| Crystal | Symmetry | System | Theory | Remark | Result |
|---|---|---|---|---|---|
| ordered Sn₀.₅Si₀.₅O₂ | C222₁, orthorhombic | - | DFT-r2SCAN | doubtful | hole effective mass (harmonic mean over directions) 3.932 m0 |
| Sc3Ga2N5 | C2/m | - | DFT-PBEsol | - | hole effective mass (harmonic mean over directions) 0.446 m0; polycrystalline shear modulus in the Voigt-Reuss-Hill approximation 131.1 GPa; VRH Young's modulus 325.9 GPa; ν_VRH 0.243; longitudinal sound speed in the polycrystalline material 8.440 km s⁻¹ |
| Sc2Ge2SeS4 | P3m1 | - | DFT (LDA) | - | hole effective mass (harmonic mean over directions) 0.473 m0 |
| HfTiSiGeO8 | I-4m2 | - | PBE+U | - | hole effective mass (harmonic mean over directions) 2.103 m0 |
| ordered Ga₀.₈Al₀.₂As | Cm, monoclinic | - | DFT-PBEsol | doubtful: it relaxed to a cell whose proportions differ from the given one's by over 8% | hole effective mass (harmonic mean over directions) 0.091 m0; polycrystalline shear modulus in the Voigt-Reuss-Hill approximation 41.33 GPa; VRH Young's modulus 103.9 GPa; elastic constant C11 133.8 GPa; elastic constant C12 44.14 GPa |
| ordered Al₀.₂₅In₀.₇₅Sb₀.₅As₀.₅ | Cmm2, orthorhombic | - | rSCAN | doubtful: the gap is so narrow that the bands may be inverted | hole effective mass (harmonic mean over directions) 0.078 m0 |
| ordered Mg₀.₅Cd₀.₅Al₁.₅In₀.₅S₄ | R3m, rhombohedral | - | DFT-r2SCAN | - | hole effective mass (harmonic mean over directions) 1.272 m0; excess enthalpy over a mechanical mixture of F4̄3m MgCdIn₄S₈ and F4̄3m MgCdAl₄S₈ 13.47 meV per atom |
| As₂Se₃ | C2/m, monoclinic | - | revPBE+D3(BJ) | - | hole effective mass (harmonic mean over directions) 0.260 m0 |
| Zr₄YLa₃O₁₄ | R3̄m, rhombohedral | - | PW91 | doubtful | hole effective mass (harmonic mean over directions) 0.856 m0 |
| ordered LiSe₀.₅S₀.₅ | P6₃mc, hexagonal | - | DFT-PBEsol | - | hole effective mass (harmonic mean over directions) 0.677 m0; highest zone-center phonon frequency of the computed cell 350.4 cm-1; excess enthalpy over a mechanical mixture of P63/mmc LiS and P63/mmc LiSe 14.04 meV per atom |
| Sb₆Se₂Te₇ | C2/m, monoclinic | - | r2SCAN+D3(BJ) | - | hole effective mass (harmonic mean over directions) 0.113 m0 |
| BiFe₄V₄As₃ | P4̄3m, cubic | - | DFT-PBEsol | doubtful: the gap is so narrow that the bands may be inverted | hole effective mass (harmonic mean over directions) 1.171 m0 |
| AlGaInP₃ | P3m1, trigonal | - | DFT-PBE | - | hole effective mass (harmonic mean over directions) 0.230 m0; polycrystalline shear modulus in the Voigt-Reuss-Hill approximation 41.26 GPa; VRH Young's modulus 103.8 GPa; elastic constant C11 131.8 GPa; elastic constant C12 42.90 GPa |
| SnCSi₂₂ | Amm2, orthorhombic | - | DFT-r2SCAN | - | hole effective mass (harmonic mean over directions) 0.246 m0; excess enthalpy over a mechanical mixture of Pmm2 SnSi₁₁ and Pmm2 CSi₁₁ 2.460 meV per atom |
| BiSbSe₃ | C2/m, monoclinic | two-dimensional crystal, 1 ML | PBE+D3(BJ) | - | hole effective mass (harmonic mean over directions) 0.669 m0 |
| monoclinic InSe | C2/m | sheet, 2 layers | DFT (LDA) | - | hole effective mass (harmonic mean over directions) 3.334 m0 |
| K2TlLi3I3Br3 | Cm | - | DFT-PBEsol | - | hole effective mass (harmonic mean over directions) 0.900 m0; polycrystalline shear modulus in the Voigt-Reuss-Hill approximation 7.59 GPa; VRH Young's modulus 20.15 GPa; highest zone-center phonon frequency of the computed cell 237.3 cm-1; ν_VRH 0.327; longitudinal sound speed in the polycrystalline material 2.631 km s⁻¹ |
| AlSc₃Y₂La₂O₁₂ | P4̄, tetragonal | - | DFT-PBE | doubtful | hole effective mass (harmonic mean over directions) 1.017 m0 |
| Nb₂AgLiN₃F₃ | C2, monoclinic | - | DFT (LDA) | doubtful | hole effective mass (harmonic mean over directions) 0.649 m0 |
| ordered ZnSn₀.₅Si₀.₅O₃ | R3, rhombohedral | - | DFT-PBEsol | - | hole effective mass (harmonic mean over directions) 2.133 m0; polycrystalline shear modulus in the Voigt-Reuss-Hill approximation 47.17 GPa; VRH Young's modulus 129.2 GPa; highest zone-center phonon frequency of the computed cell 682.8 cm-1; excess enthalpy over a mechanical mixture of R3̄ ZnSnO₃ and R3̄ ZnSiO₃ 34.18 meV per atom; ν_VRH 0.370 |
| Bi₃SbSe₃Te₃ | Cm, monoclinic | - | r2SCAN+D3(BJ) | - | hole effective mass (harmonic mean over directions) 0.143 m0 |
| ordered Hf₀.₄Zr₀.₂Ti₀.₄S₂ | C2, monoclinic | two-dimensional crystal, 1 ML | PBE+D3(BJ) | - | hole effective mass (harmonic mean over directions) 0.209 m0 |
| BiSbSeS2 | - | sheet | LAK | - | hole effective mass (harmonic mean over directions) 1.373 m0 |
| ordered Cd₀.₅Mg₀.₅Cl₂ | C2/m, monoclinic | two-dimensional crystal, 5-layer stack | PBEsol+D3(BJ) | doubtful | hole effective mass (harmonic mean over directions) 1.905 m0 |